NiCo8S8 (space group Fm-3m); DFT-r2SCAN; enthalpy of formation: -0.4 eV per atom
Zr3NbC2N2 (space group R-3m); DFT-r2SCAN; enthalpy of formation: -1.4 eV per atom
Hf4ZrZn (space group No. 123); DFT-r2SCAN; enthalpy of formation: -0.1 eV per atom
Cs2AsOF5 (space group I4mm); DFT-r2SCAN; enthalpy of formation: -2.6 eV per atom